amorphous In-Ga-Zn oxide (In:Ga:Zn = 1:4:1), Ga atom (bonded to 4 O; 3.64 Å from the defect) at interstitial H (charge +1; as a hydroxyl; nearest metals Ga at 2.4 Å, Zn at 2.5 Å, In at 2.6 Å, In at 2.8 Å and Zn at 3.4 Å) by HSE06 on r2SCAN geometries (remark: such values missed their lab check; a learned potential made the glass) => quadrupole coupling C_Q of ⁷¹Ga 17.8 MHz
amorphous gallium-zinc oxide (5:1 Ga:Zn), Ga atom (bonded to 4 O at 1.81 to 1.86 Å) (the 3rd highest in coupling of 3 such), quenched sample no. 8, free of defects by DFT-r2SCAN (remark: such values missed their lab check; a learned potential made the glass) => quadrupole coupling C_Q of ⁷¹Ga -9.6 MHz, field-gradient asymmetry η 0.85
amorphous In-Ga-Zn oxide (In:Ga:Zn = 2:3:1), Ga atom (bonded to 5 O at 1.88 to 1.99 Å), defect-free, quenched sample 5 by HSE06 on r2SCAN geometries (remark: such values missed their lab check; a learned potential made the glass) => quadrupole coupling C_Q of ⁷¹Ga 20.0 MHz
amorphous In-Ga oxide (In:Ga = 1:5), Ga atom (bonded to 4 O; 3.77 Å from the defect) at an O vacancy holding one H (charge -1; as H on metal; the missing O was bonded to 3 Ga; nearest metals Ga at 1.8 Å, Ga at 1.8 Å, Ga at 2.0 Å, Ga at 3.3 Å and Ga at 3.6 Å) by DFT-r2SCAN (remark: such values missed their lab check; a learned potential made the glass; metals trap two of the electrons, and in HSE06 such forms are almost never as stable as charge +1) => quadrupole coupling C_Q of ⁷¹Ga 21.9 MHz, field-gradient asymmetry η 0.46
amorphous InGaZnO4 of low density (5.53 g/cm³), Ga atom (bonded to 4 O; 3.96 Å from the defect) at an O vacancy holding two H (charge 0; as two H on metals; the missing O was bonded to 3 In and 1 Ga; nearest metals Ga at 1.9 Å, In at 2.3 Å, In at 2.4 Å, In at 2.8 Å and Zn at 3.3 Å) by HSE06 on r2SCAN geometries (remark: such values missed their lab check; a learned potential made the glass; includes a lasting rearrangement of the glass) => quadrupole coupling C_Q of ⁷¹Ga 11.3 MHz
amorphous gallium-zinc oxide (1:1 Ga:Zn), Ga atom (bonded to 4 O; 3.65 Å from the defect) at interstitial H (charge +1; as a hydroxyl; nearest metals Zn at 2.3 Å, Zn at 2.4 Å, Zn at 2.4 Å, Zn at 2.6 Å and Ga at 3.6 Å) by DFT-r2SCAN (remark: such values missed their lab check; a learned potential made the glass) => quadrupole coupling C_Q of ⁷¹Ga 16.8 MHz, field-gradient asymmetry η 0.50
amorphous indium-gallium oxide (1:1 In:Ga), Ga atom (bonded to 5 O; 3.02 Å from the defect) at an O vacancy (charge +2; the missing O was bonded to 2 In and 1 Ga; nearest metals In at 2.1 Å, In at 2.7 Å, Ga at 3.0 Å, Ga at 3.0 Å and Ga at 3.2 Å) by DFT-r2SCAN (remark: such values missed their lab check; a learned potential made the glass; includes a lasting rearrangement of the glass) => quadrupole coupling C_Q of ⁷¹Ga 16.9 MHz, field-gradient asymmetry η 0.32
amorphous Ga2O3 (a-Ga2O3), Ga atom (bonded to 6 O; 3.75 Å from the defect) at an O vacancy holding one H (charge -1; as H on metal; the missing O was bonded to 3 Ga; nearest metals Ga at 1.7 Å, Ga at 1.9 Å, Ga at 2.1 Å, Ga at 3.1 Å and Ga at 3.3 Å) by DFT-r2SCAN (remark: such values missed their lab check; a learned potential made the glass; metals trap two of the electrons; includes a lasting rearrangement of the glass; the sign means little, as η is near 1) => quadrupole coupling C_Q of ⁷¹Ga 6.6 MHz, field-gradient asymmetry η 0.97
amorphous In-Ga-Zn-O (In:Ga:Zn = 10:1:1), Ga atom (bonded to 4 O; 2.57 Å from the defect) at interstitial H (charge -1; as H on metal; nearest metals In at 1.9 Å, In at 2.1 Å, Ga at 2.3 Å, Ga at 2.6 Å and In at 2.8 Å) by DFT-r2SCAN (remark: such values missed their lab check; a learned potential made the glass; usually not the lowest form at this charge) => quadrupole coupling C_Q of ⁷¹Ga 17.0 MHz, field-gradient asymmetry η 0.50
amorphous In-Ga-Zn-O (In:Ga:Zn = 1:3:6), Ga atom (bonded to 4 O; to 5 O without the defect; 2.27 Å from the defect) at an O vacancy (charge +2; the missing O was bonded to 1 Ga and 3 Zn; nearest metals Zn at 2.2 Å, Ga at 2.3 Å, Zn at 2.5 Å, Zn at 2.6 Å and Ga at 3.1 Å) by DFT-r2SCAN (remark: such values missed their lab check; a learned potential made the glass; includes a lasting rearrangement of the glass) => quadrupole coupling C_Q of ⁷¹Ga 17.0 MHz, field-gradient asymmetry η 0.60
amorphous In-Ga-Zn oxide (In:Ga:Zn = 3:2:1), Ga atom (bonded to 4 O at 1.82 to 1.89 Å), defect-free, quenched sample 8 by DFT-r2SCAN (remark: such values missed their lab check; a learned potential made the glass) => quadrupole coupling C_Q of ⁷¹Ga 10.5 MHz, field-gradient asymmetry η 0.72
amorphous In-Ga-Zn oxide (In:Ga:Zn = 1:2:1), Ga atom (neighbours O at 1.82, 1.83 and 1.87 Å; H at 1.65 Å; nearest metal Ga at 3.07 Å; 1.65 Å from the defect) at interstitial H (charge -1; as H on metal; nearest metals Ga at 1.7 Å, In at 2.1 Å, Zn at 3.5 Å, Ga at 3.6 Å and Ga at 3.8 Å) by LAK on r2SCAN geometries (remark: such values missed their lab check; a learned potential made the glass; usually not the lowest form at this charge; includes a lasting rearrangement of the glass) => quadrupole coupling C_Q of ⁷¹Ga 3.8 MHz, field-gradient asymmetry η 0.57
amorphous indium-gallium oxide (1:2 In:Ga), Ga atom (bonded to 4 O at 1.79 to 1.90 Å), quenched sample no. 6, free of defects by HSE06 on r2SCAN geometries (remark: such values missed their lab check; a learned potential made the glass; the sign means little, as η is near 1) => quadrupole coupling C_Q of ⁷¹Ga -29.1 MHz
amorphous In-Ga oxide (In:Ga = 2:1), Ga atom (bonded to 5 O; 3.07 Å from the defect) at an O vacancy (charge 0; the missing O was bonded to 2 In and 1 Ga; nearest metals Ga at 1.6 Å, In at 1.9 Å, In at 2.6 Å, Ga at 3.1 Å and In at 3.6 Å) by HSE06 on r2SCAN geometries (remark: such values missed their lab check; a learned potential made the glass) => quadrupole coupling C_Q of ⁷¹Ga -12.2 MHz
amorphous gallium-zinc oxide (2:1 Ga:Zn), Ga atom (bonded to 4 O; 2.58 Å from the defect) at interstitial H (charge +1; as a hydroxyl; nearest metals Zn at 2.4 Å, Ga at 2.4 Å, Ga at 2.6 Å, Zn at 2.6 Å and Ga at 2.8 Å) by LAK on r2SCAN geometries (remark: such values missed their lab check; a learned potential made the glass; includes a lasting rearrangement of the glass) => quadrupole coupling C_Q of ⁷¹Ga 19.7 MHz
amorphous gallium-zinc oxide (1:2 Ga:Zn), Ga atom (bonded to 5 O; 3.61 Å from the defect) at an O vacancy (charge +2; the missing O was bonded to 1 Ga and 2 Zn; nearest metals Zn at 2.3 Å, Zn at 2.6 Å, Ga at 2.9 Å, Zn at 3.1 Å and Zn at 3.1 Å) by DFT-r2SCAN (remark: such values missed their lab check; a learned potential made the glass) => quadrupole coupling C_Q of ⁷¹Ga 17.8 MHz, field-gradient asymmetry η 0.43
amorphous In-Ga-Zn-O (In:Ga:Zn = 1:3:2), Ga atom (bonded to 4 O; 3.91 Å from the defect) at an O vacancy (charge 0; the missing O was bonded to 1 In, 1 Ga and 2 Zn; nearest metals In at 1.5 Å, Zn at 1.8 Å, Ga at 2.0 Å, Zn at 2.5 Å and Ga at 3.6 Å) by DFT-r2SCAN (remark: such values missed their lab check; a learned potential made the glass) => quadrupole coupling C_Q of ⁷¹Ga 8.2 MHz, field-gradient asymmetry η 0.89
amorphous In-Ga-Zn-O (In:Ga:Zn = 3:1:1), Ga atom (bonded to 5 O; 3.74 Å from the defect) at an O vacancy with one H 3.6 Å away (charge -1; as H on metal; the missing O was bonded to 3 In; the metals nearest to the vacant site are Ga at 1.7 Å, In at 1.7 Å, In at 2.3 Å, In at 3.1 Å and In at 3.1 Å) by HSE06 on r2SCAN geometries (remark: such values missed their lab check; a learned potential made the glass; it may ionize in a larger cell; metals trap two of the electrons, and in HSE06 such forms are almost never as stable as charge +1; the sign means little, as η is near 1) => quadrupole coupling C_Q of ⁷¹Ga -18.0 MHz